First-principles data

When CoMgGe (space group No. 129) is calculated with PET-OMat-S (machine-learned potential), the bulk modulus is 89 GPa.
We ran HSEsol on Al4AuCuHf6 (space group No. 139) and found that its electronic density of states near the Fermi level (within about 0.4 eV) is 0.553 states/eV per atom.
When Sc5SbBi4 (space group Immm) is calculated with PET-OMat-S (machine-learned potential), the bulk modulus is 58 GPa.
We ran PET-OMat-S (machine-learned potential) on CrB3 (space group R-3m) and found that its atomic volume is 7.9 Å³ per atom.